DFT results

Pca2_1 Hf0.5Zr0.5O2 (001) slab in vacuum (7 cation layers), bulk Ps along c, interleaved Hf and Zr atomic layers, nothing adsorbed, faces named from the direction of Ps as cut by r²SCAN+rVV10 (remark: not checked against measurements) -> energy of the uncleaved crystal above the bulk monoclinic phase (space group P21/c) 39.3 meV per cation
amorphous SiO2 with 4.1 OH per nm², reaction O-H* + AlCl3 → O-AlCl2* + HCl, 1.45 nm² cell, gas at 10 Pa by transition-state theory on r²SCAN+rVV10 (remark: not checked against measurements; one patch of a glass that a learned potential made; the slab has a lower form) -> kB T² d ln k_des/dT for the gaseous product at 250 °C 0.29 eV, log₁₀ of the Arrhenius prefactor for desorption of the gaseous reaction product, in s⁻¹, at 250 °C 15.7, base-10 logarithm of the product desorption rate constant in s⁻¹ at 250 °C 12.9
hydroxylated monoclinic HfO2(-111), with 2.3 terminal OH and 2.3 bridging OH per nm², N atom (in C9H17HfN2O3; bonded to 2 C and Hf, and to Hf of the surface; one of 2 alike) of the adsorbed product of the step O-Hf(C5H5)(NMe2)2* + O3 → O-Hf(NMe2)2(C5H5O3)* (earlier: HfCp(NMe2)3 binds at O-H and loses NMe2 as HNMe2), coverage 0.76 per nm² by PBEsol ΔSCF on r²SCAN+rVV10 geometries (remark: not checked against measurements; the product may have lower forms) -> N 1s CLS (reference: N bonded to 2 C and 1 Hf in CpHf(NMe2)3 gas) 0.00 eV
bare Ru(0001), reaction Ru(EtCp)2 → Ru(EtCp)* + EtCp* (Ru(EtCp)2 = bis(ethylcyclopentadienyl)ruthenium), 1.01 nm² cell by r²SCAN+rVV10 (remark: this method missed its lab check on barriers; a higher saddle may lie on the way; a structure isn't fully relaxed; crowded by its periodic images; the adsorbed molecule has a nearly broken bond) -> activation barrier relative to the adsorbed state 1.76 eV
CH2C adsorbed on Ru/Si-terminated CsCl-type RuSi(110) by optB88-vdW//rev-vdW-DF2 (remark: the same calculation in rev-vdW-DF2 missed its lab check) -> formation energy w.r.t. CH4(g) + H2(g) 2.19 eV
amorphous In-Zn oxide (In:Zn = 1:2), O atom (bonded to 1 In and 3 Zn; to 1 In and 2 Zn without the defect; 3.61 Å from the defect) at an O vacancy holding two H (charge 0; as two H on metals; the missing O was bonded to 4 In; nearest metals In at 2.3 Å, In at 2.6 Å, In at 2.6 Å, In at 2.8 Å and Zn at 3.0 Å) by r2SCAN (remark: such values missed their lab check; a learned potential made the glass) -> nuclear quadrupole coupling constant C_Q of ¹⁷O -1.29 MHz, EFG asymmetry parameter η 0.79
one vanadium atom on an unsupported InSe monolayer with one selenium vacancy on the upper side by r²SCAN+rVV10 (remark: not checked against measurements; leaving the opening costs more) -> trans-sheet penetration energy barrier measured from the deepest adsorption or binding site 1.68 eV
RuH2(PF3)3* → RuH2(PF3)2* + PF3* on Al-terminated RuAl(100) by harmonic transition-state theory on r²SCAN+rVV10//rev-vdW-DF2 (remark: the same calculation in rev-vdW-DF2 missed its lab check on barriers; an adsorbate has partly split) -> log10 of the reverse rate constant in s⁻¹ at 300 °C, per site at unit coverages -11.0
FSG (SiOF) with 7 at.% F (modeled as Si36F8O68), one Ar atom, energetically preferred site in one glass model, centered 3.44 Å from the nearest atom of the unperturbed network, closest approach Ar–O at 3.45 Å by r²SCAN on r²SCAN+rVV10 geometries (remark: not checked against measurements; the glass is a bond-switching model) -> E(host + dissolved gas) − E(host) − E(free gas) -0.08 eV
intermediate in the aqueous cleavage of the Si-Si bond of SiH2(OH)-Si(SiH3)3 (a cluster model of silicon) by water, 3 further explicit waters, in pure water, direct path with no adduct; at this point: with the bond broken and a new group on the center by ωB97M-V/SMD//B3LYP-D4 -> IAO atomic charge at the Si centre 1.38 e, net atomic charge of the leaving Si from IAO population analysis -0.56 e
atomic O adsorbed on bare Si0.5Ge0.5(100), with buckled dimers (p(2×2)), coverage 0.82 per nm² by RPBE-D3//r²SCAN+rVV10 (remark: the same calculation in r2SCAN+rVV10 missed its lab check; one random arrangement of the alloy; a bond of the surface opens) -> adsorption energy E_ads (negative = exothermic) -6.18 eV, adsorption energy E_ads, with ½ E(O2) as the adsorbate reference -3.29 eV
carbon-doped oxide (SiCOH) with one CH3 per Si (amorphous Si22C22O33H66 model), reaction Si-O + H2 → Si-H + H-O of one molecule with one Si-O bond, product of the attack on Si with 2 O and 2 C neighbours, at one 1.64 Å bond chosen for a low-lying transition state, the departing O joined to 2 Si at 137° to the bond by r²SCAN+rVV10 (remark: the glass is a bond-switching model) -> Bader charge on the attacked Si atom 2.88 e, leaving O Bader charge -1.48 e, partial charge (Bader) on the attacking H of the molecule -0.66 e, Bader charge on the transferred H atom 0.65 e
Cl⁻ production by DEA to gas-phase WF2Cl3 with WF2Cl2 as the neutral fragment by ωB97M-V//ωB97X-D3(BJ) (remark: not checked against measurements) -> minimum energy thermochemically required for the reaction at 0 K -0.31 eV
α-AlF3(01-12) at its sixfold site, ligand transfer F* + SiCl3(CH3) → Cl* + SiFCl2(CH3), which hands Cl to a top Al atom (originally bonded to 6 F), 1.92 nm² cell by r²SCAN+rVV10 -> d(Cl–Al) of the new bond in the product 2.14 angstrom
diffusion of the Al self-interstitial along the coincidence interface of RuAl(110) with Ta-terminated WC-type TaN(0001), commensurate 6:10 interface supercell, rotated 24.7°, TaN strained 1.6%/-0.5% by PBEsol (remark: the same calculation in r2SCAN missed its lab check; an idealized interface; the defect's lowest form includes an antisite, and might come apart) -> defect segregation energy with respect to bulk RuAl (negative = bound) -1.70 eV
isolated neutral Mg–Zn atom pair, minimum-energy electronic state among those found by scalar-relativistic r²SCAN -> energy of the HOMO with the atoms 0.2 Å apart -4.23 eV, energy of the HOMO with the atoms 0.25 Å apart -3.29 eV, energy of the HOMO with the atoms 0.3 Å apart -3.23 eV, energy of the HOMO with the atoms 0.35 Å apart -3.43 eV, energy of the HOMO with the atoms 0.4 Å apart -4.15 eV, energy of the HOMO with the atoms 0.45 Å apart -5.47 eV
gas-phase electron-impact dissociative ionization e + CoO(OH)2 → CoO(OH)⁺ + OH + 2e by ωB97M-V//ωB97X-D3(BJ) (remark: not checked against measurements; unsure, as CCSD(T) disagrees; a ground state's spin is unsure; spin-contaminated) -> minimum energy thermochemically required for the reaction at 0 K 12.51 eV
amorphous Si2N2O with 1.7 NH2, 3.4 OH and 3.4 NH per nm², reaction O-H* + HfCp(NMe2)3 → O-Hf(C5H5)(NMe2)2* + HNMe2 (HfCp(NMe2)3 = (cyclopentadienyl)tris(dimethylamido)hafnium), 1.18 nm² cell, gas at 10 Pa by transition-state theory on HSE06-D3(BJ)//r²SCAN+rVV10 (remark: r2SCAN+rVV10 missed its lab check on sticking probabilities; its edge-sharing tetrahedra may be unusually reactive; one patch of a glass that a learned potential made; the slab has a lower form) -> log10 of the net turnover frequency in s⁻¹ at 150 °C, neglecting competing reactions 4.1, log10 of the net turnover frequency in s⁻¹ at 250 °C, neglecting competing reactions 4.1, log10 of the net turnover frequency in s⁻¹ at 350 °C, neglecting competing reactions 3.9, log10 of the net turnover frequency in s⁻¹ at 450 °C, neglecting competing reactions 3.3
amorphous mixed oxide of indium, gallium and zinc in the atomic proportions 1:1:4, O atom (bonded to 1 Ga and 2 Zn; 3.35 Å from the defect) at an O vacancy holding one H (charge +1; as H on metal; the missing O was bonded to 1 In and 3 Zn; nearest metals Zn at 1.7 Å, Zn at 1.9 Å, In at 2.2 Å, Zn at 2.5 Å and Ga at 3.6 Å) by r2SCAN (remark: not checked against measurements; a learned potential made the glass; without the cell's charged background, about 0.2 eV higher per unit of positive charge; with the core hole its sign may differ) -> initial-state ΔBE(O 1s) vs. the O mean in the defect-free film -0.45 eV, change in the atom's initial-state O 1s binding energy on introducing the defect 0.08 eV
SiN adsorbed on Al/Ni-terminated NiAl(110) by optB88-vdW//rev-vdW-DF2 (remark: the same calculation in rev-vdW-DF2 missed its lab check) -> ΔEf (vs. NH3(g), SiH4(g), H2(g)) 0.03 eV
interstitial F in a stack of amorphous SiO2 between Mo(110) electrodes with 1.8 more O per nm², depth in electrode 2.8 Å (from interface 1), sheet density 8.9×10¹³ cm⁻² by r2SCAN (remark: one site in one model; includes a wider rearrangement of the stack; not checked against measurements) -> defect formation energy at the electrode Fermi level, referenced to F2 molecules 0.91 eV
Nb2O5 in non-crystalline form, one Ar atom by r²SCAN on r²SCAN+rVV10 geometries (remark: not checked against measurements; a learned potential made the glass) -> incorporation energy at the lowest-energy site (relative to the isolated gas species, negative if bound, median of 5 supercells) 0.35 eV
alpha-Ga2O3, substitutional As impurity at the Ga site, zero net charge by r2SCAN -> As off-centering distance d_off 0.03 angstrom
atomic F adsorbed on fluorinated monoclinic ZrO2(001), with 7.5 bridging F per nm², adsorbate density 0.93 nm^-2 by HSE06-D3//r²SCAN+rVV10 (remark: not checked against measurements) -> adsorption energy E_ads (negative = exothermic) -1.89 eV, adsorption energy E_ads, with ½ E(F2) as the adsorbate reference -1.11 eV